Within r2SCAN with a full core hole, the O atom (of those within 4 Å) whose 1s level changes most at an O vacancy (charge +2) in amorphous InGaZnO<sub>4</sub> (remark: such values missed their lab check; a learned potential made the glass; some sites include a lasting rearrangement of the glass) is found to have a mean O K-edge onset energy of the 3 sites coordinated by 1 In and 2 Zn (at a cross section of 0.25 Mb, 1 eV broadening, aligned to the experimental ZnO peak) of 531.58 eV, a normalized first moment of the O K-edge absorption spectrum over 528–548 eV (1 eV broadening, calibrated to the measured ZnO peak, 64-site average) of 538.46 eV, an O K-edge absorption centroid (528–548 eV, 1 eV broadening, calibrated to the measured ZnO peak, minimum over 64 sites) of 537.96 eV, an O K-edge NEXAFS centroid position over 528–548 eV, highest among 64 sites, after broadening by 1 eV and aligning to the peak measured for ZnO of 539.05 eV, a 1-standard-deviation spread in the center of gravity of the O K-edge absorption spectrum over 64 sites of 0.26 eV and a center of gravity of the O K-edge absorption between 528 and 548 eV, averaged over the 3 sites with 2 Ga and 2 Zn nearest neighbors (1 eV broadening, calibrated against the experimental ZnO peak) of 538.71 eV.